With HSE06, we obtain for GaPTeSe3 in P1 a calculated band gap Eg of 1.6 eV.
With HSE06, we obtain for La2MgVO6 in P21/c a calculated band gap Eg of 2.8 eV.
With HSE06, we obtain for rubidium tetrathiomolybdate in Pnma a calculated band gap Eg of 2.3 eV.
Calculations on CaEu3Nb2O9 in P-3m1 with r²SCAN yield a calculated band gap Eg of 0.2 eV.